DFT results

Nb3N2 (P6_322)
functional: DFT (r2SCAN)
cell volume per atom: 13 Å^3/atom

Ni9Ge (P4/m)
functional: DFT (r2SCAN)
cell volume per atom: 11 Å^3/atom